AgCu2PSe4 (space group I-42m); HSE06; electron effective mass: 0.14 m_0
CdZnPbSe4 (space group I-4), at the lattice parameters of CdZnSnSe4; PBEsol (remark: doubtful: the gap is so narrow that the bands may be inverted); electron effective mass: 0.05 m_0
Cs2PdS2 (space group Immm), at the lattice parameters of Cs2PdSe2; LAK (remark: doubtful); electron effective mass: 1.39 m_0
C2Cl16Si6 (space group P-1), under 3 GPa pressure; r2SCAN+D3(BJ)-ATM; electron effective mass: 1.03 m_0
Zn2OS (space group Pmmn); r2SCAN; electron effective mass: 0.25 m_0
ferroelectric lithium tantalate, shear strain of +3.38% between the [0001] and [11-20] directions; HSE06; electron effective mass: 0.84 m_0
Pb5Ge3O8 (space group I4mm); PBEsol; electron effective mass: 0.30 m_0
lithium orthoniobate (Li3NbO4) (space group I-42m); WC; electron effective mass: 2.43 m_0
Cd4MgHgBe2Te8 (space group Imm2), shear strain of +1.2% between the [001] and [010] directions; PBEsol; electron effective mass: 0.09 m_0
Sn2S3Se, free-standing 2D crystal; PBEsol; electron effective mass: 0.35 m_0
tungsten ditelluride (WTe2) (space group P-6m2), -1.5% biaxial strain in (0001), no Poisson relaxation; TASK; electron effective mass: 0.46 m_0
ULa2O6 (space group P-3m1); r2SCAN; electron effective mass: 3.79 m_0
NaO2I (space group C2/c); HSE06; electron effective mass: 0.48 m_0
rutile SnO2 (space group P42/mnm), -2.25% biaxial strain in the (100) plane, other dimensions held; TASK; electron effective mass: 0.28 m_0 [observed: unstrained SnO2 (P42/mnm): electron mass 0.3 m_e (density-of-states)]
BiMoN3 (space group Ama2), uniaxially strained by +2% along [100], zero transverse strain; PBEsol; electron effective mass: 0.37 m_0
TiSiC2 (space group P63mc); WC; electron effective mass: 0.67 m_0
MgZnMo2O8 (space group P2), shear strain of +1.5% between the [010] and [001] directions; AM05 (remark: doubtful: the differences between the cells may be largely numerical noise or rounding); electron effective mass: 1.30 m_0
FePSe (space group P21/c), [001] axis strained uniaxially by -1.5%; GAM; electron effective mass: 2.07 m_0
Bi2Y2Te3S3 (space group Pm); r2SCAN+rVV10; electron effective mass: 0.42 m_0
C6H6In2F2S4 (space group P-1), under 1 GPa pressure; HSE06+D3; electron effective mass: 0.67 m_0
Ba4TiSn2RuO12 (space group R-3m); PBEsol (remark: doubtful); electron effective mass: 3.37 m_0
WOBrCl3 (space group P1); rev-vdW-DF2; electron effective mass: 1.56 m_0
NaCaLuH6 (space group P-6), (11-20) biaxial strain, ε = -0.8%; PBEsol (remark: doubtful); electron effective mass: 1.05 m_0
C6H8N2O2Se (space group P21/c), at the lattice parameters of C6H8N2O2S; HSE06+D3(BJ) (remark: doubtful: the k-points may have missed a band edge, or a crossing of bands); electron effective mass: 1.92 m_0
sodium hexafluorotantalate (NaTaF6) (space group P42/mcm), shear strain of +2.25% between the [001] and [110] directions; HSE06 (remark: doubtful); electron effective mass: 6.44 m_0
Ba2GeSe4 (space group P21/m), +1% biaxial strain in the (100) plane; r2SCAN; electron effective mass: 0.43 m_0
Na3BrI2 (space group Imm2), at the lattice parameters of Ag3BrI2; PBEsol; electron effective mass: 0.32 m_0
N-niobium pentoxide, -3.6% biaxial strain in (001), no Poisson relaxation; r2SCAN (remark: doubtful: the cell isn't fully relaxed); electron effective mass: 0.83 m_0 [observed: Nb2O5 (α): electron mass 4 m_e (oxygen-deficient, n-type, Seebeck effect)]
FrAgSnCl2F4 (space group C2), +1.6% biaxial strain in (001), no Poisson relaxation; PBEsol; electron effective mass: 0.63 m_0
ScBN2 (space group Pmma); LDA (remark: doubtful: the gap is so narrow that the bands may be inverted); electron effective mass: 0.30 m_0
CsVCl6 (space group F-43m); WC; electron effective mass: 3.16 m_0
Cu2GeSSe2 (space group Cmc21); AM05 (remark: doubtful: the gap is so narrow that the bands may be inverted); electron effective mass: 0.06 m_0